Computed values

Calculations on a fluorine atom occupying an oxygen lattice site (FO) in Ca1 Mg1 O7 P2 (P1̄) (Wyck. 2i, x/a = 0.37, y/b = 0.1, z/c = 0.66) with r2SCAN with HSE06 band edges yield a trap level E_t − E_v (-1/+1) of 4.63 eV and a trap depth E_c − E_t (-1/+1) of 2.59 eV.